N(CH3)3 adsorbed on the Al/Ni termination of NiAl(110) was studied in detailed balance with unit sticking on r2SCAN+rVV10//rev-vdW-DF2 (remark: the same calculation in rev-vdW-DF2 missed its lab check on binding energies), where its log₁₀ of the desorption rate coefficient in s⁻¹ at 200 °C equals 6.0, its log₁₀ of the desorption rate coefficient in s⁻¹ at 300 °C equals 7.8 and its log₁₀ of the desorption rate coefficient in s⁻¹ at 400 °C equals 9.0.

Within detailed balance with unit sticking on r2SCAN+rVV10//rev-vdW-DF2, C2H4 adsorbed on Ir(211) (remark: the same calculation in rev-vdW-DF2 missed its lab check on binding energies) is found to have a log₁₀ of the desorption rate coefficient in s⁻¹ at 200 °C of -7.0, a log₁₀ of the desorption rate coefficient in s⁻¹ at 300 °C of -2.9 and a log₁₀ of the desorption rate coefficient in s⁻¹ at 400 °C of -0.1.

Within detailed balance with unit sticking on r2SCAN+rVV10//rev-vdW-DF2, SiH4 adsorbed on Ru(10-11) (remark: the same calculation in rev-vdW-DF2 missed its lab check on binding energies; some starts fell apart, so it may be short-lived) is found to have a log₁₀ of the desorption rate coefficient in s⁻¹ at 200 °C of -12.8, a log₁₀ of the desorption rate coefficient in s⁻¹ at 300 °C of -8.1 and a log₁₀ of the desorption rate coefficient in s⁻¹ at 400 °C of -4.8.

the N(CH3)3 adsorbate on Pt(111) was studied in detailed balance with unit sticking on optB88-vdW//rev-vdW-DF2 (remark: the same calculation in rev-vdW-DF2 missed its lab check on binding energies), where its log₁₀ of the desorption rate coefficient in s⁻¹ at 200 °C equals 2.3, its log₁₀ of the desorption rate coefficient in s⁻¹ at 300 °C equals 4.8 and its log₁₀ of the desorption rate coefficient in s⁻¹ at 400 °C equals 6.6.

Within detailed balance with unit sticking on r2SCAN+rVV10//rev-vdW-DF2, SiH3I on tetragonal WSi2(112) with Si termination (remark: the same calculation in rev-vdW-DF2 missed its lab check on binding energies) is found to have a log₁₀ of the desorption rate coefficient in s⁻¹ at 200 °C of 10.6, a log₁₀ of the desorption rate coefficient in s⁻¹ at 300 °C of 11.3 and a log₁₀ of the desorption rate coefficient in s⁻¹ at 400 °C of 11.8.

Within detailed balance with unit sticking on optB88-vdW//rev-vdW-DF2, MoOCl on a tetragonal MoSi2(110) surface terminated by both Mo and Si atoms (remark: the same calculation in rev-vdW-DF2 missed its lab check on binding energies) is found to have a log₁₀ of the desorption rate coefficient in s⁻¹ at 200 °C of -37.5, a log₁₀ of the desorption rate coefficient in s⁻¹ at 300 °C of -27.7 and a log₁₀ of the desorption rate coefficient in s⁻¹ at 400 °C of -20.9.

Within detailed balance with unit sticking on rev-vdW-DF2, the HCl–NiSi(010) adsorption system (nickel/silicon surface termination, Miller indices in the b < a < c setting) (remark: this method missed its lab check on binding energies) is found to have a log₁₀ of the desorption rate coefficient in s⁻¹ at 200 °C of 11.7, a log₁₀ of the desorption rate coefficient in s⁻¹ at 300 °C of 12.0 and a log₁₀ of the desorption rate coefficient in s⁻¹ at 400 °C of 12.2.

Within detailed balance with unit sticking on RPBE//rev-vdW-DF2, HCN adsorbed on Al-terminated γ-TiAl(110) (remark: the same calculation in rev-vdW-DF2 missed its lab check on binding energies) is found to have a log₁₀ of the desorption rate coefficient in s⁻¹ at 200 °C of -0.1, a log₁₀ of the desorption rate coefficient in s⁻¹ at 300 °C of 2.9 and a log₁₀ of the desorption rate coefficient in s⁻¹ at 400 °C of 5.0.

SiBr2(ads) on Mo5Si3(110) with Si termination was studied in detailed balance with unit sticking on RPBE//rev-vdW-DF2 (remark: the same calculation in rev-vdW-DF2 missed its lab check on binding energies), where its log₁₀ of the desorption rate coefficient in s⁻¹ at 200 °C equals -1.2, its log₁₀ of the desorption rate coefficient in s⁻¹ at 300 °C equals 2.0 and its log₁₀ of the desorption rate coefficient in s⁻¹ at 400 °C equals 4.2.

CH3NCH2 adsorbed on the N/Ti termination of TiN(100) was studied in detailed balance with unit sticking on r2SCAN+rVV10//rev-vdW-DF2 (remark: the same calculation in rev-vdW-DF2 missed its lab check on binding energies), where its log₁₀ of the desorption rate coefficient in s⁻¹ at 200 °C equals 5.1, its log₁₀ of the desorption rate coefficient in s⁻¹ at 300 °C equals 7.0 and its log₁₀ of the desorption rate coefficient in s⁻¹ at 400 °C equals 8.4.

Al(CH3)Cl2(ads) on Al3Ta(110) with Al termination was studied in detailed balance with unit sticking on rev-vdW-DF2 (remark: this method missed its lab check on binding energies), where its log₁₀ of the desorption rate coefficient in s⁻¹ at 200 °C equals -3.6, its log₁₀ of the desorption rate coefficient in s⁻¹ at 300 °C equals 0.0 and its log₁₀ of the desorption rate coefficient in s⁻¹ at 400 °C equals 2.5.

C2H2(ads) on NbSi2(10-12) with Si termination was studied in detailed balance with unit sticking on rev-vdW-DF2 (remark: this method missed its lab check on binding energies), where its log₁₀ of the desorption rate coefficient in s⁻¹ at 200 °C equals -10.6, its log₁₀ of the desorption rate coefficient in s⁻¹ at 300 °C equals -5.8 and its log₁₀ of the desorption rate coefficient in s⁻¹ at 400 °C equals -2.4.

the NiO adsorbate on Ni(111) was studied in detailed balance with unit sticking on RPBE//rev-vdW-DF2 (remark: the same calculation in rev-vdW-DF2 missed its lab check on binding energies), where its log₁₀ of the desorption rate coefficient in s⁻¹ at 200 °C equals -15.8, its log₁₀ of the desorption rate coefficient in s⁻¹ at 300 °C equals -10.2 and its log₁₀ of the desorption rate coefficient in s⁻¹ at 400 °C equals -6.2.

Within detailed balance with unit sticking on rev-vdW-DF2, SiBr3Cl(ads) on Mo3Si(110) with Si termination (remark: this method missed its lab check on binding energies) is found to have a log₁₀ of the desorption rate coefficient in s⁻¹ at 200 °C of 10.8, a log₁₀ of the desorption rate coefficient in s⁻¹ at 300 °C of 11.8 and a log₁₀ of the desorption rate coefficient in s⁻¹ at 400 °C of 12.4.

Within detailed balance with unit sticking on r2SCAN+rVV10//rev-vdW-DF2, CH3CHCH2 adsorbed on C49 TiSi2(021) with Si termination (a < c < b setting) (remark: the same calculation in rev-vdW-DF2 missed its lab check on binding energies) is found to have a log₁₀ of the desorption rate coefficient in s⁻¹ at 200 °C of 4.2, a log₁₀ of the desorption rate coefficient in s⁻¹ at 300 °C of 6.5 and a log₁₀ of the desorption rate coefficient in s⁻¹ at 400 °C of 8.1.

Within detailed balance with unit sticking on r2SCAN+rVV10//rev-vdW-DF2, Al(N(CH3)2)2(Me-amd) adsorbed on Al/Ir-terminated IrAl(110) (Me-amd: N,N'-dimethylacetamidinate) (remark: the same calculation in rev-vdW-DF2 missed its lab check on binding energies) is found to have a log₁₀ of the desorption rate coefficient in s⁻¹ at 200 °C of -8.7, a log₁₀ of the desorption rate coefficient in s⁻¹ at 300 °C of -3.0 and a log₁₀ of the desorption rate coefficient in s⁻¹ at 400 °C of 0.9.

1,3-cyclohexadiene on the Rh(111) surface (chd: 1,3-cyclohexadiene) was studied in detailed balance with unit sticking on RPBE//rev-vdW-DF2 (remark: the same calculation in rev-vdW-DF2 missed its lab check on binding energies), where its log₁₀ of the desorption rate coefficient in s⁻¹ at 200 °C equals 11.0, its log₁₀ of the desorption rate coefficient in s⁻¹ at 300 °C equals 12.2 and its log₁₀ of the desorption rate coefficient in s⁻¹ at 400 °C equals 13.1.

SiFI3(ads) on NiSi2(111) with Si termination was studied in detailed balance with unit sticking on rev-vdW-DF2 (remark: this method missed its lab check on binding energies), where its log₁₀ of the desorption rate coefficient in s⁻¹ at 200 °C equals 10.9, its log₁₀ of the desorption rate coefficient in s⁻¹ at 300 °C equals 11.9 and its log₁₀ of the desorption rate coefficient in s⁻¹ at 400 °C equals 12.6.

Within detailed balance with unit sticking on optB88-vdW//rev-vdW-DF2, MoF5 adsorbed on Mo(111) (remark: the same calculation in rev-vdW-DF2 missed its lab check on binding energies; some starts fell apart, so it may be short-lived) is found to have a log₁₀ of the desorption rate coefficient in s⁻¹ at 200 °C of -33.5, a log₁₀ of the desorption rate coefficient in s⁻¹ at 300 °C of -24.4 and a log₁₀ of the desorption rate coefficient in s⁻¹ at 400 °C of -18.0.

Al(Me-amd)(C2H5)2 adsorbed on Al-terminated θ-CuAl2(001) (Me-amd: N,N'-dimethylacetamidinate) was studied in detailed balance with unit sticking on r2SCAN+rVV10//rev-vdW-DF2 (remark: the same calculation in rev-vdW-DF2 missed its lab check on binding energies), where its log₁₀ of the desorption rate coefficient in s⁻¹ at 200 °C equals 1.1, its log₁₀ of the desorption rate coefficient in s⁻¹ at 300 °C equals 4.8 and its log₁₀ of the desorption rate coefficient in s⁻¹ at 400 °C equals 7.3.

Within detailed balance with unit sticking on RPBE//rev-vdW-DF2, CoF2(ads) on CoSi2(111) with Si termination (remark: the same calculation in rev-vdW-DF2 missed its lab check on binding energies; some starts fell apart, so it may be short-lived) is found to have a log₁₀ of the desorption rate coefficient in s⁻¹ at 200 °C of -5.5, a log₁₀ of the desorption rate coefficient in s⁻¹ at 300 °C of -1.7 and a log₁₀ of the desorption rate coefficient in s⁻¹ at 400 °C of 1.0.

Within detailed balance with unit sticking on optB88-vdW//rev-vdW-DF2, CpH adsorbed on N-terminated ε-TaN(10-11) (remark: the same calculation in rev-vdW-DF2 missed its lab check on binding energies) is found to have a log₁₀ of the desorption rate coefficient in s⁻¹ at 200 °C of -9.3, a log₁₀ of the desorption rate coefficient in s⁻¹ at 300 °C of -4.4 and a log₁₀ of the desorption rate coefficient in s⁻¹ at 400 °C of -1.1.

Within detailed balance with unit sticking on r2SCAN+rVV10//rev-vdW-DF2, cyclo[C(CH2CH3)CH2CH2CH2CH]* on Si-terminated IrSi(011) (lattice axes b < a < c) (remark: the same calculation in rev-vdW-DF2 missed its lab check on binding energies) is found to have a log₁₀ of the desorption rate coefficient in s⁻¹ at 200 °C of 3.7, a log₁₀ of the desorption rate coefficient in s⁻¹ at 300 °C of 6.2 and a log₁₀ of the desorption rate coefficient in s⁻¹ at 400 °C of 8.0.

atomic Zn adsorbed on W(110) was studied in detailed balance with unit sticking on r2SCAN+rVV10//rev-vdW-DF2 (remark: the same calculation in rev-vdW-DF2 missed its lab check on binding energies), where its log₁₀ of the desorption rate coefficient in s⁻¹ at 200 °C equals -7.0, its log₁₀ of the desorption rate coefficient in s⁻¹ at 300 °C equals -3.4 and its log₁₀ of the desorption rate coefficient in s⁻¹ at 400 °C equals -0.9.

RhCp(CO)2 adsorbed on Al/Rh-terminated RhAl(110) was studied in detailed balance with unit sticking on RPBE//rev-vdW-DF2 (remark: the same calculation in rev-vdW-DF2 missed its lab check on binding energies), where its log₁₀ of the desorption rate coefficient in s⁻¹ at 200 °C equals 8.0, its log₁₀ of the desorption rate coefficient in s⁻¹ at 300 °C equals 9.8 and its log₁₀ of the desorption rate coefficient in s⁻¹ at 400 °C equals 11.0.

Within detailed balance with unit sticking on optB88-vdW//rev-vdW-DF2, Pt(CH3)2(CO)2 adspecies on the Si-terminated (011) surface of PtSi (cell axes b < a < c) (remark: the same calculation in rev-vdW-DF2 missed its lab check on binding energies) is found to have a log₁₀ of the desorption rate coefficient in s⁻¹ at 200 °C of 3.1, a log₁₀ of the desorption rate coefficient in s⁻¹ at 300 °C of 5.6 and a log₁₀ of the desorption rate coefficient in s⁻¹ at 400 °C of 7.4.

Within detailed balance with unit sticking on RPBE//rev-vdW-DF2, AlH2F adsorbed on the Al/Co termination of CoAl(110) (remark: the same calculation in rev-vdW-DF2 missed its lab check on binding energies) is found to have a log₁₀ of the desorption rate coefficient in s⁻¹ at 200 °C of -14.6, a log₁₀ of the desorption rate coefficient in s⁻¹ at 300 °C of -9.3 and a log₁₀ of the desorption rate coefficient in s⁻¹ at 400 °C of -5.6.

Within detailed balance with unit sticking on rev-vdW-DF2, the SiH4 adsorbate on Co(0001) (remark: this method missed its lab check on binding energies; some starts fell apart, so it may be short-lived) is found to have a log₁₀ of the desorption rate coefficient in s⁻¹ at 200 °C of -5.7, a log₁₀ of the desorption rate coefficient in s⁻¹ at 300 °C of -2.1 and a log₁₀ of the desorption rate coefficient in s⁻¹ at 400 °C of 0.3.

chd adsorbed on Al-terminated RuAl(100) (chd: 1,3-cyclohexadiene) was studied in detailed balance with unit sticking on rev-vdW-DF2 (remark: this method missed its lab check on binding energies), where its log₁₀ of the desorption rate coefficient in s⁻¹ at 200 °C equals -0.1, its log₁₀ of the desorption rate coefficient in s⁻¹ at 300 °C equals 3.1 and its log₁₀ of the desorption rate coefficient in s⁻¹ at 400 °C equals 5.3.

Within detailed balance with unit sticking on r2SCAN+rVV10//rev-vdW-DF2, adsorbed SiH3F on the Ru/Si-terminated (110) surface of CsCl-type RuSi (remark: the same calculation in rev-vdW-DF2 missed its lab check on binding energies; some starts fell apart, so it may be short-lived) is found to have a log₁₀ of the desorption rate coefficient in s⁻¹ at 200 °C of -3.6, a log₁₀ of the desorption rate coefficient in s⁻¹ at 300 °C of -0.1 and a log₁₀ of the desorption rate coefficient in s⁻¹ at 400 °C of 2.3.

CH4 adsorbed on Al-terminated Al3Ti(110) was studied in detailed balance with unit sticking on optB88-vdW//rev-vdW-DF2 (remark: the same calculation in rev-vdW-DF2 missed its lab check on binding energies), where its log₁₀ of the desorption rate coefficient in s⁻¹ at 200 °C equals 11.2, its log₁₀ of the desorption rate coefficient in s⁻¹ at 300 °C equals 11.3 and its log₁₀ of the desorption rate coefficient in s⁻¹ at 400 °C equals 11.3.

Within detailed balance with unit sticking on optB88-vdW//rev-vdW-DF2, AlH(CH3)Br adsorbed on the Al/Sc termination of Al3Sc(111) (remark: the same calculation in rev-vdW-DF2 missed its lab check on binding energies; some starts fell apart, so it may be short-lived) is found to have a log₁₀ of the desorption rate coefficient in s⁻¹ at 200 °C of -1.2, a log₁₀ of the desorption rate coefficient in s⁻¹ at 300 °C of 2.0 and a log₁₀ of the desorption rate coefficient in s⁻¹ at 400 °C of 4.2.